| Crystal | Symmetry | Case | Theory | Remark | Result |
|---|---|---|---|---|---|
| FeCo2 | C2/m | (001) surface, 15.8 Å film | PBEsol | - | electronic density of states near the Fermi level (within about 0.2 eV) 0.978 states/eV per atom; near-E_F spin polarization -66.31 %; maximum spin magnetic moment on a single atom 2.644 μB |
| Y2RhSn | P21/m | (100) surface, 11.6 Å film | HSE06 | doubtful: it includes the strain energy of another functional's geometry | surface energy σ 1.08 J/m^2 |